Task: estimate the GGA-PBEsol result for VK3O8 (#121).
Answer: calculated band gap 1.09 eV

Q: What does HSE give for BeCsBr3 (#36)?
A: The calculated band gap is 5.81 eV.

Q: What does HSE06+D3 give for Au2N2C2SO (#6) ((001) plane strained biaxially by +3%)?
A: The calculated band gap is 3.06 eV.

Q: What does HSE give for LiScTe2 (R-3m)?
A: The calculated band gap is 1.25 eV.

Q: What does HSE give for Sn4Cu2Ni (#12) ([001] axis strained by +2%, remaining dimensions unchanged)?
A: The calculated band gap is 0.00 eV.

Q: What does evGW0@r2SCAN give for Mg4SeTe3 (#160) ((0001) plane strained biaxially by -2.4%)?
A: The calculated band gap is 3.56 eV.

Q: What does sX-LDA give for SnRu (#221)?
A: The calculated band gap is 0.00 eV.

Task: estimate the HSE result for PbSn2Si (#160) (same cell size and shape as Sn2GeSi).
Answer: calculated band gap 0.00 eV

Task: estimate the GGA-PBEsol result for Ga2AlInAs4 (#8).
Answer: calculated band gap 0.43 eV

Q: What does LDA give for RuV5 (#65) ((100) plane strained biaxially by -1.5%)?
A: The calculated band gap is 0.00 eV.

Task: estimate the HISS result for InPd2Mg (#225).
Answer: calculated band gap 0.00 eV

Q: What does DD-RSH-CAM give for TaLi3Se4 (#215) (same cell size and shape as Li3TaS4)?
A: The calculated band gap is 4.52 eV.

Q: What does HSE give for AgPdIn2Bi2 (F222)?
A: The calculated band gap is 0.00 eV.

Task: estimate the rSCAN result for zinc blende CdS ([111] axis strained by +1.5%, remaining dimensions unchanged).
Answer: calculated band gap 1.29 eV
In the lab, unstrained CdS (zincblende, F-43m) shows a band gap of 2.4 eV (300 K, direct).

Q: What does HISS give for CuLiNaPS4 (#82) ((001) plane strained biaxially by +1.6%)?
A: The calculated band gap is 3.58 eV.

Q: What does HSE give for Co2Zr2Ca (#139)?
A: The calculated band gap is 0.00 eV.